Computed values

formula & symmetry & system & functional & computed lowest direct band-gap energy E$_{dir}$ [eV] \\
\hline
TiSi$_{2}$O$_{6}$ & C222 & +2% [100] uniaxial strain & PBEsol & 4.326 \\